Calculated properties

compound  symmetry  system  theory  remark  result  lab value
Cu<sub>2</sub>NiAl<sub>3</sub>  P4/mmm  -  optPBE-vdW  -  volume 13.0 Å³ per atom  -
Nb<sub>4</sub>ZrFe<sub>5</sub>  P4/mmm  under 6 GPa pressure  GGA-PBEsol  -  transverse speed of sound in a polycrystal 2.562 km/s; elastic Debye temperature 359.1 K  -
Pd<sub>3</sub>SeS<sub>5</sub>  R3  under biaxial strain of -1% in the (0001) plane  r2SCAN+D3(BJ)  -  strain normal to the (0001) plane 2.076 %  -
CaGeSe<sub>2</sub>O<sub>8</sub>  R-3m  -  GGA-PBEsol  -  calculated smallest direct gap 2.775 eV  -
RhPt<sub>5</sub>Ag<sub>4</sub>  P4/mmm  -  MACE-MPA-0 (machine-learned potential)  -  elastic constant C44 57.39 GPa; Poisson's ratio (Hill average) 0.346; longitudinal speed of sound in a polycrystal 3.802 km/s; transverse speed of sound in a polycrystal 1.847 km/s; elastic Debye temperature 244.0 K  -
MnAg2  C2/m  +1% biaxial strain in the (010) plane  r²SCAN  -  density of states within about 0.2 eV of the Fermi level 0.412 states/eV per atom; largest spin moment on one atom 4.136 μB  -
O2BrF  Cc  at 1 GPa  HSE06+BSE  doubtful: the result may have an error that comes from the set-up or the analysis  energy of the lowest bright exciton 2.792 eV  -
Ta<sub>3</sub>AgAu  Fmm2  Fmm2 atomic arrangement  EAM (force field)  doubtful: it relaxed to a cell whose proportions differ from the given one's by over 8%  volume 18.2 Å³ per atom  -
coesite (SiO<sub>2</sub>)  -  under biaxial strain of -0.8% in the (010) plane  N12  -  calculated band gap 6.17 eV  unstrained SiO2 (phase not stated): band gap 9.0 eV (indirect)
Ti<sub>4</sub>MoGeSi<sub>2</sub>  Imm2  under biaxial strain of +2.4% in the (001) plane  r²SCAN  -  volume 15.4 Å³ per atom  -
SrCo<sub>2</sub>NiF<sub>8</sub>  P2/m  -  HSE  not the ground state  largest spin moment on one atom 2.720 μB  -
CoRuAl  I4mm  -  BEEF-vdW  -  orbital moment of the most magnetic element 0.042 μB  -
KTaO3  Pnma  at 3 GPa  HSE  -  mean electron mass 0.88 electron masses  KTaO3 (phase not stated): electron mass 0.8 m_e (n-type, slightly oxygen-deficient, from transport, transport measurements)
Cs$_4$TaNb$_3$N$_8$  P-4, #81  -  GGA-PBEsol  -  energy of formation -0.94 eV per atom  -
Zr<sub>2</sub>TiPd<sub>2</sub>Ni<sub>2</sub>As<sub>4</sub>  Pm  under biaxial strain of -1.5% in the (001) plane  PET-OMat-S+D3(BJ) (machine-learned potential)  -  volume 15.9 Å³ per atom  -
ordered Sc<sub>0.4</sub>In<sub>0.2</sub>Ga<sub>0.4</sub>N  I4mm  -  SOGGA11  -  hole mass (harmonic mean over directions) 0.681 m_e; median energy of the optical transitions 5.668 eV  -
La<sub>2</sub>Pt<sub>4</sub>InSi<sub>3</sub>  P-4m2  -  GGA-PBEsol  -  volume 18.9 Å³ per atom  -
YNbSe<sub>4</sub>  I4<sub>1</sub>/a  -  MACE-MPA-0+D3(BJ) (machine-learned potential)  -  lowest optical phonon at the zone centre (negative if imaginary) -37.93 cm⁻¹  -
MoSSe  Cm  -  rev-vdW-DF2  -  volume 19.2 Å³ per atom  -
MgSnF<sub>6</sub>  R-3  -  HSE  -  lattice constant a 5.422 Å; lattice constant c 13.69 Å; density 3.672 g/cm³; mean distance to the nearest neighbour 1.972 Å  a = 5.31, c = 13.58 Å (LiSbF6 type)
SnSi4  I41/amd  -  HSE  -  calculated band gap 0.78 eV  -
MnTe  F-43m  +0.75% biaxial strain in the (111) plane  LDA  -  calculated band gap 0.00 eV  MnTe (zincblende, F-43m): band gap 3.2 eV (film)
Si3C2Ge  Cm  +1.5% biaxial strain in the (001) plane  GGA-PBEsol  -  density of states within about 0.4 eV of the Fermi level 0.137 states/eV per atom; energy relative to the unstrained cell 4.507 meV/atom; mean in-plane stress, positive in tension 3.814 GPa  -
Ta10FeCo  I4/mmm  -  vdW-DF2  -  net moment 0.02 μB per atom  -